Simulation summary

SmRh<sub>3</sub>C (Pm-3m, no. 221) by GGA-PBEsol -> density of states within about 0.4 eV of the Fermi level 1.778 states/eV per atom, spin polarisation near the Fermi level 79.89 %, largest spin moment on one atom 5.204 μB
cuprous cyanide (P6mm, no. 183), constrained to the AuCN lattice by PBEsol+D3(BJ) -> theoretical smallest direct gap 1.373 eV
BaIn<sub>4</sub>Bi<sub>2</sub> (C2/m, no. 12) by WC -> density of states within about 0.2 eV of the Fermi level 0.491 states/eV per atom
titania-II (Pbcn, no. 60), ε_[010] = +1.2%, uniaxial by PBEsol+U -> energy relative to the unstrained cell 0.947 meV/atom, uniaxial stress, positive in tension 2.610 GPa
Mg2CdP2 (P3m1) by GLLB-SC -> mean electron effective mass 0.28 electron masses
Ag2HgSiSeTe3 (Cm) by GGA-PBEsol -> bulk modulus 42 GPa
Sc<sub>2</sub>CuIn (P4/mmm, no. 123) by GGA-PBEsol (remark: without LO-TO splitting) -> highest zone-center phonon frequency 233 cm⁻¹
CdHg<sub>2</sub>ZnTe<sub>4</sub> (R3m, no. 160) by HSE -> theoretical smallest direct gap 0.576 eV
Ge4RuP4 (P1), +3% biaxial strain in the (001) plane, other dimensions held by HSE -> lowest optical phonon at the zone centre (negative if imaginary) 136.4 cm⁻¹
InGaAl6N8 (P3m1, No. 156) by vdW-DF3-opt2 -> theoretical smallest direct gap 1.088 eV
Ba<sub>2</sub>CaPbTe<sub>4</sub> (P2/m, no. 10) by GGA-PBEsol -> volume 36.9 Å³ per atom
SrMgZnAl<sub>2</sub> (Imm2, no. 44) by GGA-PBEsol -> theoretical band gap 0.00 eV
MgMn<sub>2</sub>Se<sub>2</sub>Te (Imm2, no. 44) by r2SCAN+rVV10 (remark: not the ground state) -> net magnetic moment 1.67 μB per atom
TaW<sub>2</sub>MoSi<sub>8</sub> (Pmmm, no. 47) by r²SCAN -> lattice constant a 3.217 Å, lattice constant b 6.449 Å, lattice constant c 7.898 Å, density 8.810 g/cm³, mean distance to the nearest neighbour 2.613 Å
Li2Ga2S3Se (C2) by r²SCAN -> shortest distance from Se to its first shell of neighbours 2.397 Å, longest distance from Se to its first shell of neighbours 2.534 Å
Cs<sub>2</sub>RbKClF<sub>3</sub> (Pm, no. 6) by PBEsol+D3(BJ) (remark: doubtful) -> hole mass (harmonic mean over directions) 2.140 m_e
Al<sub>4</sub>HfZrN<sub>4</sub> (P2/m, no. 10) by BEEF-vdW -> density of states within about 0.4 eV of the Fermi level 0.299 states/eV per atom, shear modulus (Hill average) 110.6 GPa, Young's modulus (Hill average) 272.4 GPa, Poisson's ratio (Hill average) 0.232, longitudinal speed of sound in a polycrystal 7.167 km/s, transverse speed of sound in a polycrystal 4.235 km/s
LaAl (P21/m) by GGA-PBEsol -> density of states within about 0.4 eV of the Fermi level 1.241 states/eV per atom, highest zone-centre vibration of the computed cell 333.0 cm⁻¹
MgPb<sub>4</sub>S<sub>4</sub>Se (C2/m, no. 12) by r2SCAN+rVV10 -> hole mass (harmonic mean over directions) 0.225 m_e
SrAsPN<sub>4</sub> (Cc, no. 9) by GGA-PBEsol -> mean electron effective mass 0.66 electron masses
Sc<sub>2</sub>AlN<sub>3</sub> (I4/mmm, no. 139), uniaxial ε_[001] = +2.25%, ε<sub>⊥</sub> = 0 by HSE (remark: without LO-TO splitting) -> highest zone-center phonon frequency 713 cm⁻¹
MnIr<sub>2</sub> (Cmmm, no. 65) by HSE (remark: without LO-TO splitting) -> highest zone-center phonon frequency 254 cm⁻¹
BaMgAg2V2O8 (P-3), +2.25% uniaxial strain along [1-100] by HSE12s -> volume 13.6 Å³ per atom
Li<sub>3</sub>MoO<sub>3</sub>F<sub>3</sub> (R3, no. 146), pressure: 6 GPa by DD-r2SCANH -> theoretical band gap 7.54 eV